First-principles data

[rSCAN] YCuO3 (space group No. 221): theoretical VBM–CBM gap = 0.00 eV
[B3PW91] Sn3As4 (space group P-43m): theoretical VBM–CBM gap = 1.51 eV
[HSE06] Cd2SnSeTe2 (space group No. 71), at the lattice parameters of Pb2SnSeTe2: theoretical VBM–CBM gap = 0.00 eV
[PBEsol+DMFT] FeMnO3 (space group No. 11), at 12 GPa: theoretical VBM–CBM gap = 1.53 eV
[PBEsol] In6As5Sb (space group No. 156): theoretical VBM–CBM gap = 0.00 eV
[HSE06] ZnTiBr6 (space group No. 225): theoretical VBM–CBM gap = 1.60 eV
[MS2] VW3 (space group No. 71), biaxially strained by -2.4% in the (010) plane: theoretical VBM–CBM gap = 0.00 eV
[HSE06] Na2H4AlO4Cl (space group No. 129): theoretical VBM–CBM gap = 6.44 eV
[HSE12s] La4AsTe3 (space group No. 65): theoretical VBM–CBM gap = 0.00 eV
[PBEsol+DMFT] ZrMnPt2 (space group No. 123): theoretical VBM–CBM gap = 0.00 eV
[r2SCAN+rVV10] ZrSPo (space group No. 62), +3% [100] uniaxial strain: theoretical VBM–CBM gap = 0.00 eV
[PBEsol+DMFT] Sc2FeRu3C2P2 (space group No. 8), biaxially strained by -0.8% in the (100) plane: theoretical VBM–CBM gap = 0.00 eV
[HSE06] MgSnZnSe3 (space group No. 156), at the lattice parameters of CdSnZnSe3 (remark: doubtful): theoretical VBM–CBM gap = 0.21 eV
[PBEsol+DMFT] Co4AgRu5 (space group No. 123), -1% [100] uniaxial strain: theoretical VBM–CBM gap = 0.00 eV
[WC] VMnFeGa (space group No. 216), +3.6% [111] uniaxial strain: theoretical VBM–CBM gap = 0.00 eV
[r2SCAN] Pb3STe2 (space group Immm): theoretical VBM–CBM gap = 0.80 eV